Calculated properties

regular Al-O bond near the interface of an amorphous Al2O3 film on SnO(001), 0.4 Å into the amorphous Al2O3 from interface 1, total charge 0, reaction: Al-O + HF → Al-F + H-O
functional: r2SCAN+rVV10
remark: one path at one site in one model; the bonds that change differ from those named; an end point may not be fully relaxed; may include a change elsewhere in the stack; more than one step, with one saddle converged; the path dips below its start; HSE06 and r2SCAN have different tops; only H's modes are counted; not checked against measurements
ZPE correction to the forward barrier (H): -0.124 eV
forward-barrier shift from zero-point motion with deuterium: -0.088 eV
ΔE_ZPE,rev (H): -0.149 eV
ΔE_ZPE,rev (D): -0.106 eV
zero-point vibrational energy (ZPVE) correction to the energy of reaction, with H: 0.025 eV
zero-point energy contribution to ΔE of reaction, with deuterium: 0.018 eV

regular Si-O bond near the interface of nitrided SiO2 on Si(001), 0.9 Å into the amorphous SiO2 from interface 1, total charge 0, reaction: among the atoms of Si-O + HF, a step that breaks F-H and forms Si-F and O-H
functional: r2SCAN
remark: one path at one site in one model; a more direct path may be much lower; only H's modes are counted, with one too many at the saddle; not checked against measurements
ZPE correction to the forward barrier (H): 0.009 eV
forward-barrier shift from zero-point motion with deuterium: 0.006 eV
ΔE_ZPE,rev (H): -0.010 eV
ΔE_ZPE,rev (D): -0.007 eV
zero-point vibrational energy (ZPVE) correction to the energy of reaction, with H: 0.019 eV
zero-point energy contribution to ΔE of reaction, with deuterium: 0.013 eV

Si_2O≡Si dangling bond near the Si(001)/HfSiO4 interface, 0.7 Å into the Si from interface 1, the upper (001) face of Si against HfSiO4, total charge 0, reaction: Si• + HF → Si-F + H
functional: r2SCAN
remark: one path at one site in one model; the released atom ends up bonded, not free; only H's modes are counted, with one too many at the saddle; not checked against measurements
ZPE correction to the forward barrier (H): -0.133 eV
forward-barrier shift from zero-point motion with deuterium: -0.094 eV
ΔE_ZPE,rev (H): -0.043 eV
ΔE_ZPE,rev (D): -0.030 eV
zero-point vibrational energy (ZPVE) correction to the energy of reaction, with H: -0.090 eV
zero-point energy contribution to ΔE of reaction, with deuterium: -0.064 eV

V_O near the a-La2O3/a-SiO2 interface, 5.9 Å into the amorphous SiO2 from interface 1, total charge 0, reaction: Si-Si + H2O → Si-OH + H-Si
functional: r2SCAN
remark: one path at one site in one model; only H's modes are counted; not checked against measurements
ZPE correction to the forward barrier (H): -0.151 eV
forward-barrier shift from zero-point motion with deuterium: -0.107 eV
ΔE_ZPE,rev (H): -0.090 eV
ΔE_ZPE,rev (D): -0.064 eV
zero-point vibrational energy (ZPVE) correction to the energy of reaction, with H: -0.061 eV
zero-point energy contribution to ΔE of reaction, with deuterium: -0.043 eV

an As dangling bond (backed by two Ga and one Al) near the interface of Al2O3 on As-terminated GaAs(001), 1.0 Å into the GaAs from interface 2, the lower As-terminated (001) face of GaAs against Al2O3, total charge 0, reaction: As-H + H2O → As-OH + H2
functional: r2SCAN
remark: one path at one site in one model; more than one step, with one saddle converged; only H's modes are counted; not checked against measurements
ZPE correction to the forward barrier (H): 0.014 eV
forward-barrier shift from zero-point motion with deuterium: 0.010 eV
ΔE_ZPE,rev (H): 0.050 eV
ΔE_ZPE,rev (D): 0.035 eV
zero-point vibrational energy (ZPVE) correction to the energy of reaction, with H: -0.036 eV
zero-point energy contribution to ΔE of reaction, with deuterium: -0.025 eV

normal Si-O bond close to the Si(001)/Si4O5N2 interface, 1.4 Å into the amorphous Si4O5N2 from interface 1, total charge 0, reaction: among the atoms of Si-O + H2, a step that breaks H-H and forms Si-H and O-H
functional: r2SCAN
remark: one path at one site in one model; a more direct path may be much lower; the products have a lower arrangement; only H's modes are counted; not checked against measurements
ZPE correction to the forward barrier (H): 0.098 eV
forward-barrier shift from zero-point motion with deuterium: 0.069 eV
ΔE_ZPE,rev (H): -0.135 eV
ΔE_ZPE,rev (D): -0.096 eV
zero-point vibrational energy (ZPVE) correction to the energy of reaction, with H: 0.233 eV
zero-point energy contribution to ΔE of reaction, with deuterium: 0.165 eV

an O vacancy near the interface of amorphous Al2O3 on amorphous SiO2, 2.1 Å into the amorphous Al2O3 from interface 1, total charge +2, reaction: H in the O vacancy + H on a nearby anion → the vacancy + H2
functional: r2SCAN
remark: one path at one site in one model; an end point may not be fully relaxed; may include a change elsewhere in the stack; the reactants have a lower arrangement; only H's modes are counted; not checked against measurements
ZPE correction to the forward barrier (H): -0.155 eV
forward-barrier shift from zero-point motion with deuterium: -0.109 eV
ΔE_ZPE,rev (H): -0.026 eV
ΔE_ZPE,rev (D): -0.018 eV
zero-point vibrational energy (ZPVE) correction to the energy of reaction, with H: -0.129 eV
zero-point energy contribution to ΔE of reaction, with deuterium: -0.091 eV

reaction Ru(acac)2(CO)2* → Ru(acac)2(CO)* + CO* on Ru/Si-terminated CsCl-type RuSi(110), acac: acetylacetonate
functional: rev-vdW-DF2
ΔZPE‡ (forward): -0.01 eV